{"formula": "chromium indium nitride (Cr₃InN₄)", "sg": "Pm-3m", "xc": "SevenNet-l3i5 (machine-learned potential)", "remark": "not the ground state", "lowest optical phonon frequency at Γ (imaginary shown as negative) [cm^-1]": -256.1}
{"formula": "InYB₂N₄", "sg": "Cm", "case": "at 10 GPa", "xc": "r2SCAN+rVV10", "lowest optical phonon frequency at Γ (imaginary shown as negative) [cm^-1]": 62.15}
{"formula": "ruthenium silicide (RuSi₂)", "sg": "Fm-3m", "xc": "DFT-LDA", "lowest optical phonon frequency at Γ (imaginary shown as negative) [cm^-1]": 265.4}
{"formula": "indium gallium nitride (InGaN₂)", "sg": "P-4m2", "xc": "r2SCAN meta-GGA", "lowest optical phonon frequency at Γ (imaginary shown as negative) [cm^-1]": 147.4}
{"formula": "AgIr₃Ni₂ intermetallic", "sg": "P3m1", "xc": "PET-OMat-S (machine-learned potential)", "lowest optical phonon frequency at Γ (imaginary shown as negative) [cm^-1]": 39.06}
{"formula": "Mg3SSeTe", "sg": "P3m1", "xc": "PET-OMat-S (machine-learned potential)", "lowest optical phonon frequency at Γ (imaginary shown as negative) [cm^-1]": 39.26}
{"formula": "SnGeO4", "sg": "Cmmm", "case": "-1.5% biaxial strain in the (010) plane", "xc": "CHGNet 0.3.0 (machine-learned potential)", "lowest optical phonon frequency at Γ (imaginary shown as negative) [cm^-1]": 57.55}
{"formula": "Fe₂CoAl intermetallic", "sg": "P4/mmm", "xc": "PET-OMat-S (machine-learned potential)", "lowest optical phonon frequency at Γ (imaginary shown as negative) [cm^-1]": 185.1}